Simulation summary

- Mn2ZnS3 (space group Immm, no. 71): GGA-PBEsol (remark: not the ground state) DOS within ~0.2 eV of EF 0.531 states/eV per atom, spin polarization near the Fermi level -18.33 %, highest spin moment of any atom 3.762 μB
- ordered Hf0.25Zr0.75N (space group Pm-3m, no. 221): SCAN DOS within ~0.2 eV of EF 0.311 states/eV per atom
- L21 Cu2CoSn: LDA DOS within ~0.2 eV of EF 0.842 states/eV per atom, ⟨vF⟩ 3.671 10⁵ m/s, spin polarization near the Fermi level -42.33 %, highest spin moment of any atom 0.767 μB
- EuIn2SiGe (space group I4mm, no. 107): GGA-PBE (remark: doubtful) DOS within ~0.2 eV of EF 0.431 states/eV per atom, spin polarization near the Fermi level 7.85 %
- ordered Ni2Hf0.5Zr0.5Si2 (space group Cmmm, no. 65), -1% strain applied along the [010] axis: GGA-PBEsol DOS within ~0.2 eV of EF 0.510 states/eV per atom, elastic strain energy 0.696 meV atom⁻¹, uniaxial stress σ (positive in tension) -1.707 GPa
- Mo3Si (space group Fm-3m): GGA-PBE DOS within ~0.2 eV of EF 0.733 states/eV per atom, ⟨vF⟩ 4.419 10⁵ m/s
- Fe2PCl (space group P4mm, no. 99), +1% strain applied along the [110] axis: r²SCAN+rVV10 DOS within ~0.2 eV of EF 0.541 states/eV per atom, ⟨vF⟩ 3.147 10⁵ m/s, spin polarization near the Fermi level 2.65 %, highest spin moment of any atom 2.608 μB
- Ir3Pb2Se2 (space group R-3m, no. 166): PW91 DOS within ~0.2 eV of EF 0.313 states/eV per atom
- Pt3Cu (space group Pmmm, no. 47), at 5 GPa: GGA-PBE DOS within ~0.2 eV of EF 1.360 states/eV per atom
- Pb2FeI6 (space group Fm-3m, no. 225): LDA (remark: doubtful) DOS within ~0.2 eV of EF 0.347 states/eV per atom
- Si4C (space group C2/m), at 9 GPa: GFN1-xTB (tight binding) DOS within ~0.2 eV of EF 0.216 states/eV per atom
- α-ThSi2-type CaSi2, with the lattice vectors of EuSi2: GGA-PBE DOS within ~0.2 eV of EF 0.273 states/eV per atom
- Cu3In (space group Pm-3m, no. 221), with the lattice vectors of Ag3In: r²SCAN DOS within ~0.2 eV of EF 0.335 states/eV per atom, ⟨vF⟩ 11.26 10⁵ m/s
- WMo2 (space group P-3m1, no. 164), -1.5% strain applied along the [0001] axis: LDA (VWN) DOS within ~0.2 eV of EF 0.557 states/eV per atom, ⟨vF⟩ 7.704 10⁵ m/s
- KCdI3 (space group Pm-3m, no. 221), at 4 GPa: WC DOS within ~0.2 eV of EF 0.267 states/eV per atom
- CoNi3Ge2Si2 (space group Pm): GGA-PBE DOS within ~0.2 eV of EF 0.308 states/eV per atom